Calculated properties

Within transition-state theory on r²SCAN+rVV10 (no better than guessing on published processes), the initial uptake of tetrakis(dimethylamido)hafnium after the inhibitor (dimethylamino)trimethylsilane (100 Pa; a layer with a one-molecule gap in each cell wherever it stays) on bare W(110) versus amorphous Si3N4 with 4.3 F and 4.3 NH per nm² (precursor partial pressure 10 Pa) (remark: this method missed its lab check on sticking probabilities; first steps on ideal surfaces, not a film's selectivity; one patch of a glass that a learned potential made; the slab has a lower form; this approach missed its lab check on selectivity; uptake on W(110) may be too high) is found to have a log10 of the uptake rate on W(110) over that on fluorinated Si3N4 (150 °C) of 0.7, a log10 of the uptake rate on W(110) over that on fluorinated Si3N4 (250 °C) of 2.4 and a log10 of the uptake rate on W(110) over that on fluorinated Si3N4 (350 °C) of 3.6.
layered hexagonal phase of AlN containing calcium at 4.17% and hafnium at 4.17% of the cation sites, constrained to stay flat (relaxed lattice parameters and positions (zero stress), one Al44Ca2Hf2N48 SQS, no configurational averaging) was studied in r²SCAN+rVV10, where its volume per cation site equals 20.27 Å³ and its unit-cell c/a ratio equals 1.259.